Computed values

- pristine (100) surface of TiN, reaction Mo(CO)6 → Mo(CO)5* + CO* at a full inhibitor layer of 1-hexyne (bound by BuCCH → C6H9* + ½ H2; 5.6 per nm²), less one molecule per cell,, lateral cell area: 1.78 nm²: optB88-vdW//r2SCAN+rVV10 (remark: not checked against measurements; from a constrained structure, not a true saddle) transition-state energy (relative to the separated reactants) 0.68 eV, activation barrier (from the adsorbed state) 1.47 eV, shift of the transition-state energy by the inhibitor (inhibited less uninhibited surface, each at its best site) 1.50 eV
- amorphous HfO<sub>2</sub> with 6.7 OH per 100 Å² of surface, reaction O-H* + HfCl4 → O-HfCl3* + HCl at a full inhibitor layer of 1,2,4-triazole (bound by triazole + OH* → C2H2N3* + H2O; 4.2 per nm²), less one molecule per cell,, lateral cell area: 1.19 nm²: ωB97M-V//r2SCAN+rVV10 (remark: not checked against measurements; one patch of a glass that a learned potential made; other bonds change too) reaction energy (from the separated reactants to the separated products) -0.64 eV
- bare W(110) slab, reaction Si2Cl6 → Si(SiCl3)Cl2* + Cl* at a full inhibitor layer of aniline (bound by aniline → C6H6N* + ½ H2; 2.7 per nm²), less one molecule per cell,, lateral cell area: 1.48 nm²: optB88-vdW//r2SCAN+rVV10 (remark: not checked against measurements; other bonds change too) transition-state energy (relative to the separated reactants) -2.94 eV, shift of the transition-state energy by the inhibitor (inhibited less uninhibited surface, each at its best site) -2.37 eV, reaction energy (from the separated reactants to the adsorbed products) -2.99 eV
- alpha-cristobalite SiO<sub>2</sub>(101) with a surface Cl concentration of 4.9 atoms nm⁻², bis(cyclopentadienyl)ruthenium adsorbed, lateral cell area 1.63 nm², under 10 Pa of gas: transition-state theory on HSE06-D3(BJ)//r2SCAN+rVV10 (remark: not checked against measurements) log10 of the equilibrium fractional coverage by the intact molecule, ignoring reactions (250 °C) -7.9